We ran r2SCAN+rVV10 on an individual Mo adatom on Ru(0001) in the presence of 0.25 ML of coadsorbed S (remark: the added element's arrangement is assumed) and found that its nearest-neighbour distance to Ru at the saddle point for the most facile hop is 2.21 Å, its saddle-point height over the outermost atom of the clean surface, lowest-energy hopping path is 0.16 Å, its net atomic charge from Bader analysis at the saddle of the easiest hop is 0.70 e and its adatom spin moment magnitude (Hirshfeld) at the lowest-barrier hopping saddle point is 0.00 μB.